Simulation summary

HSE06+D3 run on titanium trisulphide (space group P2₁/m, no. 11), +1.5% [010]/[001] shear strain finished: electron band mass = 0.73 m₀
HSE06 run on Mg₂InVO₆ (space group R3, no. 146) finished: electron band mass = 1.27 m₀
HSE12+SOC run on LiMg₂AlSe₄ (space group I4̄, no. 82) finished: electron band mass = 0.22 m₀
LDA run on ordered Sn₀.₂Si₀.₈C (space group P3m1, no. 156) finished: electron band mass = 0.36 m₀
PBEsol run on NiAg₂Mn₂O₆ (space group R3, no. 146) finished: electron band mass = 1.25 m₀
optB88-vdW run on C₁₈H₁₂N₄ (space group P1̄, no. 2) finished: electron band mass = 1.36 m₀
GLLB-SC run on NaInHfF₆ (space group P312, no. 149) (remark: doubtful) finished: electron band mass = 0.93 m₀
PBEsol run on InB₂Al₄N₇ (space group R3m, no. 160) finished: electron band mass = 0.54 m₀